Computed values

When a (001)-oriented surface of InGaS₃ in C2/m, no. 12 (14.0 Å thick) is calculated with PET-OMAD-S (machine-learned potential), the surface formation energy is 0.71 J/m2.
When a carbon-for-nitrogen substitution (next to 6 Nb) in Nb₃TiN₄ in P-6m2, no. 187 (25% C doping) is calculated with DFT (PBEsol), the electronic density of states near the Fermi level (within about 0.4 eV) is 0.520 states/eV per atom.
When CoPd in P4/mmm, no. 123 is calculated with DFT (PBEsol), the D_calc is 10.84 g cm⁻³, the nearest-neighbor distance averaged over all atoms is 2.612 Å, the mean Pd–neighbor distance (12 nearest neighbors) is 2.616 Å and the mean Co–neighbor distance (12 nearest neighbors) is 2.616 Å.
We ran SevenNet-l3i5 (machine-learned potential) on a (010)-oriented surface of HfZrO₄ in P2₁/m, no. 11 (5.4 Å thick) and found that its surface formation energy is 1.38 J/m2.
We ran DFT (PBEsol) on a neutral vacant sulfur site in Zn₂STe in R3m, no. 160 (28-atom host supercell) and found that its mean outward NN displacement Δr around the defect is 0.057 Å and its maximum displacement of a host atom from its unrelaxed position is 0.781 Å.
We ran DFT (PBEsol) on a neutral O interstitial in Li2Co3NbO8 in R-3m (28-atom cell) (remark: doubtful) and found that its calculated maximum bandgap in the neighbourhood of the Fermi energy is 0.724 eV and its calculated ε(lowest unoccupied) − ε(highest occupied) is 0.724 eV.
We ran PBE+D4 on a two-dimensional crystal of InGaSe₃ in R3m, no. 160 (thickness 1 layer) and found that its calculated E_g (direct) is 0.477 eV.
We ran r2SCAN meta-GGA on SnPbSi₄Ge₆ in Pm, no. 6 and found that its mean Sn–neighbor distance (4 nearest neighbors) is 2.612 Å and its mean Pb–neighbor distance (4 nearest neighbors) is 2.661 Å.
In the lab, Si3N4 (phase not stated) shows a mean surface energy of 1.8 J/m² (clean powder). We ran DFT (PBEsol) on a (0001)-oriented surface of β-Si₃N₄ (5.8 Å thick) and found that its surface formation energy is 2.77 J/m2.
We ran r2SCAN+D3(BJ) on P substituting for S (next to 1 Nb and 2 W) in Nb2WMoS8 in Pmm2 (1 in 16) and found that its electronic density of states near the Fermi level (within about 0.4 eV) is 0.443 states/eV per atom.
When AgCu6 in C2/m is calculated with r2SCAN meta-GGA, the min. internuclear distance is 2.505 Å.
When a (100)-oriented surface of LaCuOS in P4/nmm, no. 129 (8.0 Å thick) is calculated with PBE+D3(BJ), the E_vac − E_CBM is 2.23 eV.